Calculated properties

Formula, Space group, Case, Theory, Remark, Substitution energy [eV]
L12 TaIr3, -, "Cd on the Ta site, substitution level 1/8", r2SCAN+SOC, doubtful, 3.54
W2Si, I4/mcm, "Sn on the Si site, substitution level 1/8", HSE, -, 4.26
PtPd5GeSi2, Amm2, "Zn on the Pd site (site 3 of 3), substitution level 1/20", r²SCAN, -, 0.73
orthorhombic perovskite CaVO3, -, "Au on the vanadium site, substitution level 1/8", OFR2, doubtful: it includes the strain energy of another functional's geometry, 7.51
Zr3Au2Al, Fd-3m, "Sc on the Zr site, substitution level 1/12", DFT-LDA, doubtful: it includes the strain energy of another functional's geometry, -0.38
ZnAl2Te4, P-42m, "Ga on the Al site, substitution level 1/8", r²SCAN, -, 0.40
LiNbO2, P63/mmc, "Ru substituting for Nb, 1 in 8", optB88-vdW, doubtful: it includes the strain energy of another functional's geometry, 5.24
K4ZnAsP, R3m, "Ba substituting for K (next to 3 As, 6 K and 1 P), 1 in 16", PBEsol+D3(BJ), doubtful: it includes the strain energy of another functional's geometry, -0.32